First-principles data

C10H8N2O (space group P-1)
functional: r²SCAN+rVV10
shear modulus G: 4.4 GPa
Young's modulus: 11.7 GPa
Poisson's ratio (μ): 0.33
crystallographic density Dx: 1.39 g/cm³
bulk modulus (K): 10.9 GPa
universal anisotropy factor AU: 4.7

Cd3HgTe4 (space group I-42m)
functional: r²SCAN+rVV10
shear modulus G: 13.5 GPa
Young's modulus: 36.7 GPa
Poisson's ratio (μ): 0.36
crystallographic density Dx: 6.28 g/cm³
bulk modulus (K): 42.8 GPa
universal anisotropy factor AU: 1.1